Computed values

## Mg2Ir3Sb, (10-10) film, about 8 Å thick (on the ordered crystal's own axes), with In for the outermost Mg
optB88-vdW results
D(E) averaged from about 0.2 eV below to about 0.2 eV above E_F: 0.384 states/eV per atom

## TiSn3S4Te4 in C2, Nb_Sn (next to 2 S and 4 Te), 1 in 6
DFT (r2SCAN) results
D(E) averaged from about 0.4 eV below to about 0.4 eV above E_F: 0.330 states/eV per atom

## Sr2LaNbN4 in Pmn21, neutral La_i, 32-atom cell
DFT (PBEsol) results
total spin magnetic moment of the cell: 0.927 Bohr magnetons
largest local spin magnetic moment μ_spin: 0.027 Bohr magnetons

## SrCaCdP2 in Cmc21
DFT (LDA) results
remark: doubtful: it includes the strain energy of another functional's geometry
heat of formation: -0.99 eV atom⁻¹

## Y2ScAg3S6 in P31m
r²SCANh results
remark: doubtful: it includes the strain energy of another functional's geometry
enthalpy of mixing ΔH_mix from the P3m1 end members YAgS2 and ScAgS2: 6.935 meV atom⁻¹

## La2Ir2Cu in C2/m, neutral Cu_Ir, 30-atom cell
optB88-vdW results
D(E) averaged from about 0.4 eV below to about 0.4 eV above E_F: 0.632 states/eV per atom

## Pt4Si(100) in P4/nmm, 5.9 Å film
r²SCAN+D3(BJ) results
surface formation energy: 2.31 J/m2

## VZn7 in Fm-3m, Hf_V, 1 in 4
AM05 results
D(E) averaged from about 0.4 eV below to about 0.4 eV above E_F: 0.489 states/eV per atom

## Mg9Zr3Zn2Cu22 in P31m, far pair
SG4 results
remark: doubtful: it includes the strain energy of another functional's geometry
defect–defect interaction energy (negative if attractive): 0.000 eV

## Hf2TiSiC4 in P3m1
HISS results
theoretical minimum direct band gap: 2.193 eV

## TiCu2 in P6/mmm
PET-OMat-S (machine-learned potential) results
remark: without LO-TO splitting
highest Γ-point phonon frequency: 236 1/cm

## Y2SnC in R-3m, (11-20) surface, 5.4 Å film
r²SCAN+D3(BJ) results
theoretical VBM–CBM gap: 0.00 eV